Q: What does r²SCAN+rVV10 give for the reaction HfCp(NMe2)3 → Hf(C5H5)(NMe2)2* + NMe2* (HfCp(NMe2)3 = (cyclopentadienyl)tris(dimethylamido)hafnium) on 1 ML H(fcc)/Ru(0001) (surface cell area 1.01 nm²) (remark: not checked against measurements)?
A: The energy of the adsorbed products relative to the separated reactants is -0.02 eV.